- orthorhombic LiGaSi₂O₆ (space group No. 21): DFT-r2SCAN magnetic moment 0.00 μB/atom
- trigonal PtSn₂S₆ (space group No. 162): DFT-r2SCAN volume 23.6 Å³/atom
- monoclinic Co₁₁O₁₆ (space group No. 12): r2SCAN+U density 5.78 g/cm³, states at Fermi level 0.184 per eV per atom
- monoclinic Ir₃TeBr₇ (space group No. 8): r2SCAN+rVV10 volume 26.1 Å³/atom